First-principles data

Compound, Symmetry, Case, Functional, Remark, Result
SiH₃* → SiH₂* + H* on Si-terminated HfSi(210) (b < c < a), -, -, r2SCAN+rVV10//rev-vdW-DF2, not checked against measurements, "reaction energy E_rxn, non-interacting separate adsorbates 0.08 eV"
Ru(tmm)(CO)3 adsorbed on Al-terminated RuAl(100) precovered with 22.3 Ru per nm², -, "1.61 nm² cell, tmm: trimethylenemethane", optB88-vdW//rev-vdW-DF2, the same calculation in rev-vdW-DF2 missed its lab check on clean surfaces; an adsorbed state may be short-lived; it may split as it lands; the search may have missed a lower arrangement of the layer; it binds differently on the clean surface, weakening of adsorption relative to the clean surface (positive if weaker) -3.55 eV
"bare cubic TaN(100), distorted", -, "Cl atom (in ClSn; bonded to Sn, and to Ta of the surface) of reacted SnCl4 (split into Cl2Sn (on Ta) and 2 × Cl (on Ta)), coverage 0.65 per nm²", PBEsol ΔSCF on r2SCAN+rVV10 geometries, "not checked against measurements; the thin slab distorts; the surface is metastable, as it has a lower form; the slab is probably too thin, so it may be 0.4 eV off; other products may be lower", "BE(Cl 2p3/2) + Φ(adsorbate-free surface) − BE(Cl 2p3/2, Cl bonded to Sn in SnCl₄ gas) -3.93 eV"
amorphous In-Zn oxide (In:Zn = 5:1), -, "O atom (bonded to 3 In at 2.06 to 2.17 Å), defect-free, quenched sample 5", r2SCAN with semicore states, such values missed their lab check; a learned potential made the glass, nuclear quadrupole coupling constant C_Q of ¹⁷O 5.29 MHz
Ge–Si bond cleavage in Ge(SiH₃)(OH)₂-SiH₃ (SiGe cluster model) by two HF molecules in aqueous solution, -, "3 further explicit waters, etchant at 1 mol/L, its parts already together, direct path with no adduct", r2SCAN-D4/SMD//B3LYP-D4, this method missed its lab check, ΔG_RC relative to isolated reactants (T = 25 °C) 10.0 kJ/mol
vitreous TiO₂, -, "reaction Ti-O + HBr → Ti-Br + H-O of one molecule with one Ti-O bond, at one 1.92 Å bond picked for a low transition state, with the attacked Ti bonded to 5 O, and the leaving O to 3 Ti at angles of 101° and 131° to the bond", PBE0-D3(BJ) on r2SCAN+rVV10 geometries, a learned potential made the glass, calculated Γ-point band gap of the cell before the molecule is introduced 4.97 eV
TiCpCl3 adsorbed on Si/Ti-terminated Ti5Si3(0001), -, -, RPBE//rev-vdW-DF2, the same calculation in rev-vdW-DF2 missed its lab check on binding energies; the program warned about an electronic state, harmonic Gibbs free energy of adsorption at 10 Pa and 200 °C 0.41 eV; harmonic Gibbs free energy of adsorption at 10 Pa and 300 °C 0.70 eV; harmonic Gibbs free energy of adsorption at 10 Pa and 400 °C 0.99 eV
α-cristobalite SiO2(101) with 4.9 single silanols per nm², -, "band of the O-H stretch of OH bonded to Si (one mode per cell) at the reacting site before the step O-SiMe3* + ZrCp(NMe2)3 → O-Zr(C5H5)(NMe2)2* + SiMe3(NMe2) (earlier: SiMe3(NMe2) binds at O-H and loses NMe2 as HNMe2), 1.6 nm² cell", r2SCAN+rVV10, such values missed their lab check in r2SCAN+rVV10, harmonic frequency ω 3783 1/cm; anharmonic vibrational frequency in the Morse approximation 3595 1/cm; harmonic frequency with H replaced by D 2755 1/cm
clean (1̄11) surface of monoclinic ZrO₂, -, "ordered monolayer of the amine C6H7N (R-NH2 → RNH2*, R = phenyl), 2.25 molecules per nm², 1 per cell", rev-vdW-DF2, -, mean molecule–substrate bond count 1 per molecule; N(molecule)–Zr(surface) bond length 2.45 Å
GaAs, -, "Si–Ga complex (Si_As–Ga_As), charge 0, spin 1/2, about C1 symmetry, nucleus: Ga with 3 As at 2.43 to 2.47 Å and 1 Ga at 2.52 Å, 2.52 Å from the atom with the most spin", HSE, sensitive to the k-mesh; the isotropic part lacks core polarization, smallest-magnitude principal value of the ⁶⁹Ga hyperfine tensor 130 MHz; middle principal value of A(⁶⁹Ga) by magnitude 133 MHz; ⁶⁹Ga A-tensor eigenvalue of largest magnitude 287 MHz
vapor-phase ligand metathesis of VCl₄ with SiH(CH₃)₃ giving VHCl₃ and SiCl(CH₃)₃, -, -, PW6B95-D3(BJ)//ωB97X-D3(BJ), not checked against measurements, enthalpy of reaction at 298 K 20.9 kJ/mol
wurtzite AlN, P63mc, "Hf on Al's site, charge -1, spin 1, about Cs symmetry, nucleus: Al with 4 N at 1.87 to 1.90 Å, 3.07 Å from the atom with the most spin", HSE, the ground state is unsure; the isotropic part lacks core polarization, ²⁷Al isotropic hyperfine coupling constant 15.2 MHz; b(²⁷Al) = (A_∥ − A_iso)/2 -0.24 MHz
Mo₂C, Pbcn, Ag interstitial (Agᵢ), r²SCAN, not checked against measurements, Ag defect formation energy (reference: elemental bulk Ag) 6.92 eV
Ge, -, "substitutional Ag dopant (Ag_Ge), at the measured lattice, charge -2, spin 1/2, about Cs symmetry, nucleus: Ge with 4 Ge at 2.44 to 2.45 Å, 3.99 Å from the atom with the most spin, mean of 3 alike", r2SCAN on HSE06 geometries, probably depends on the cell's size; sensitive to the k-mesh, net spin within the atom's Voronoi cell 0.021 electrons
amorphous oxide of In and Ga in the atomic ratio 1:1, -, "O atom (of a hydroxyl; neighbours Ga at 1.83 Å (which has 4 O), In at 2.16 Å (6 O), In at 2.26 Å (7 O); H at 1.110 Å; 1.11 Å from the defect) at interstitial H (charge +1; as a hydroxyl; nearest metals Ga at 2.4 Å, Ga at 2.5 Å, In at 2.6 Å, In at 2.6 Å and In at 2.7 Å)", LAK on r2SCAN geometries, such values missed their lab check; a learned potential made the glass, nuclear quadrupole coupling constant C_Q of ¹⁷O -1.92 MHz; quadrupolar asymmetry parameter η_Q 0.68
CuAu, P4/mmm, "cleavage on the (100) plane, L10 structure, cut between atomic planes 2.01 Å apart, with Cu and Au outermost on both sides", r²SCAN, -, traction at a rigid opening displacement of 1.05 Å 13.2 GPa; traction at a rigid opening displacement of 1.4 Å 9.01 GPa; traction at a rigid opening displacement of 1.9 Å 4.94 GPa; traction at a rigid opening displacement of 2.6 Å 1.97 GPa; traction at a rigid opening displacement of 3.6 Å 0.48 GPa
2H-WSe2 (P63/mmc) with P on 2.08% of the Se sites (6.7×10²⁰ cm⁻³), -, "bulk layered crystal, periodic array of neutral dopants, at the undoped r2SCAN+rVV10 lattice, no spin-orbit coupling", TASK on r2SCAN+rVV10 geometries, the same calculation in HSE06 missed its lab check, "hole optical mass from rigid-band filling of the pure host to the same carrier concentration 0.816 m_e; unscreened plasma frequency ħω_p (rigid-band model of the undoped host, same hole density) 1.07 eV"
hydroxyl-covered (0001) face of alpha-Al₂O₃ bearing 15.3 bridged OH groups per square nanometre, -, "C atom (bonded to 3 C; 3.8 Å above the adsorbate-free surface's top heavy atom) of intact adsorbed Mg(EtCp)2, coverage 0.73 per nm²", HSE06 ΔSCF on r2SCAN+rVV10 geometries, "not checked against measurements; partly dissociated, with a bond stretched by over 18%", core-level C 1s binding-energy shift (relative to C bonded to 3 C and Mg in gaseous Mg(EtCp)2) -3.15 eV
"OH-terminated a-InGaZnO₄, reconstructed, then dosed with HCl at 0.9 nm⁻²", -, "recoil ejection of InCl from the surface, kick along the outward normal to the group InCl as a whole, which has 5 In-O bonds to the surface and whose In lies 1.94 Å below the highest atom, 1.16 nm² cell at 0 K, one trajectory after a recoil of 10.08 eV", r2SCAN molecular dynamics, "may be off, as the trajectory didn't conserve energy well; a learned potential made the glass", net potential-energy increase ΔE_p after 14.8 fs 0.97 eV; net potential-energy increase ΔE_p after 29.8 fs 2.20 eV; net potential-energy increase ΔE_p after 47.8 fs 3.57 eV; net potential-energy increase ΔE_p after 67.3 fs 4.64 eV; net potential-energy increase ΔE_p after 94.3 fs 6.17 eV; net potential-energy increase ΔE_p after 128.8 fs 6.94 eV
V_Ga + 2 H near the Al₂SiO₅/GaN(0001) interface, -, "3.5 Å into the GaN from interface 1, the Ga face, (0001), of GaN against Al2SiO5", HSE, one site in one model; this method missed its lab check, "isotropic hyperfine coupling constant A_iso of the 14N nucleus with the most spin density, charge state 0 33.8 MHz"
In diffusion along the Σ11 (113)[1-10] symmetric tilt grain boundary in fcc Cu, -, -, GGA-PBEsol, the same calculation in r2SCAN missed its lab check, "segregation energy, E_seg, with respect to the most stable bulk site in Cu (negative for attraction) -0.39 eV"
MgO, -, "substitutional Na impurity at the Mg site (Na_Mg), charge -1, atom: O with 5 Mg at 2.00 to 2.09 Å and 1 Na at 2.22 Å, 2.2 Å from the defect", r²SCAN, -, ground-state Bader charge of O -1.66 e; Bader charge difference Δq of O (defective minus pristine crystal) 0.01 e
a single Si adatom on Mo(100), -, -, transition-state theory on RPBE with PBEsol's prefactor, the same calculation in r2SCAN+rVV10 missed its lab check on barriers, single-path hopping rate in the second most favourable direction at 25 °C 1.8e-19 s⁻¹; single-path hopping rate in the second most favourable direction at 100 °C 4.3e-13 s⁻¹; single-path hopping rate in the second most favourable direction at 250 °C 7.8e-06 s⁻¹; single-path hopping rate in the second most favourable direction at 400 °C 0.083 s⁻¹
CdTe, -, "cadmium divacancy (V_Cd–V_Cd), charge -2", r²SCAN, -, Bader charge of one Te atom 4.6 Å from the defect center -0.54 e; Bader charge of one Te atom 4.9 Å from the defect center -0.61 e; average Bader charge of 2 Cd atoms 5.0 Å from the defect center 0.58 e; average Bader charge of 2 Cd atoms 5.9 Å from the defect center 0.58 e; average Bader charge of 2 Cd atoms 6.0 Å from the defect center 0.58 e; Bader charge of one Cd atom 6.8 Å from the defect center 0.58 e
wurtzite AlN doped with Mg on 6.25% of cation sites and charge-compensated by vacancies on 2.08% of the N sites, -, "stress-free, one quasi-random Al45Mg3N47 cell, lowest unconstrained path found for polarization reversal in 48 formula units", r²SCAN, not checked against measurements, ferroelectric switching barrier 77.1 meV per formula unit
"calcium and germanium co-doped GaN, hexagonal BN-like polymorph with planarity enforced, 12.5% and 12.5% of cation sites respectively", -, "stress-free, one quasi-random Ga36Ca6Ge6N48 cell", GGA-PBEsol, not checked against measurements, "energy difference from the wurtzite phase, E − E_wurtzite 370.4 meV per formula unit"
gaseous CFCl2, -, name: dichlorofluoromethyl radical, G0W0@ωB97X-D3(BJ)//ωB97X-D3(BJ), not checked against measurements, "binding energy of occupied level 13 counted down from the HOMO, degenerate levels counted once 18.2 eV; binding energy of occupied level 14 counted down from the HOMO, degenerate levels counted once 18.5 eV; binding energy of occupied level 15 counted down from the HOMO, degenerate levels counted once 21.5 eV; binding energy of occupied level 16 counted down from the HOMO, degenerate levels counted once 21.9 eV; binding energy of occupied level 17 counted down from the HOMO, degenerate levels counted once 26.5 eV; binding energy of occupied level 18 counted down from the HOMO, degenerate levels counted once 28.4 eV"
O vacancy near an interface of the Hf₀.₅Zr₀.₅O₂/SiO₂/Si(001) stack, -, "0.6 Å into the amorphous SiO2 from interface 2, the first interface of SiO2 with Hf0.5Zr0.5O2, at a site bonded to 2 Si, Fermi level at the VBM of Si, against O2 molecules", HSE, one site in one model; not checked against measurements, defect formation energy in charge state 0 5.18 eV
rock-salt GaN doped with 4.17 at.% Dy (cation basis), -, "stress-free, one quasi-random Ga46Dy2N48 cell", r2SCAN+rVV10, the same calculation in HSE06 missed its lab check; 4f levels left out, calculated energy gap (counting any defect levels) 1.02 eV
arsenic-substituted AlN in the wurtzite structure at an anion-site concentration of 2.08%, -, "stress-free, Al48N47As cell", r²SCAN, -, "open-circuit LA velocity along c, v_L^D 10.95 km s⁻¹"
tetragonal MgF₂, -, W interstitial (Wᵢ), HSE, -, "shortest W–F separation, defect charge +5 1.88 Å; shortest W–F separation, defect charge +4 1.95 Å; shortest W–F separation, defect charge +3 2.01 Å; shortest W–F separation, defect charge +2 2.08 Å; shortest W–F separation, defect charge +1 2.15 Å; shortest W–F separation, defect charge 0 2.11 Å"
Al(C₂H₅)₃* dissociation to Al(C₂H₅)₂* and C₂H₅* on the Al-terminated θ-CuAl₂(001) surface at a precoverage of 6.2 C₂H₅ nm⁻², -, 1.46 nm² cell, rev-vdW-DF2, "this method missed its lab check on clean surfaces' barriers; the surface itself rearranges; the layer has a lower arrangement that the search missed; the layer rearranges into a higher form than its reference, and a lower one may exist", forward activation barrier from the adsorbed reactant 2.24 eV